DFT results

With MGGAC, we obtain for trigonal Zn$_3$Cd$_2$MgS$_6$ (10$\bar{1}$0) in P31m (thickness t = 5.9 Å) a calculated direct gap E$_g$,dir of 3.486 eV.

Calculations on monoclinic SrS$_2$ (010) in C2/c (thickness t = 4.5 Å) with GGA-PBEsol yield a calculated direct gap E$_g$,dir of 1.565 eV.